Calculated properties

Q: What does AM05 give for Zr₃Ta₆B₂C in C2/m (remark: doubtful: it includes the strain energy of another functional's geometry)?
A: The E_mix (ref. ZrTa₂C and ZrTa₂B, both Cmmm) is -5.096 meV per atom.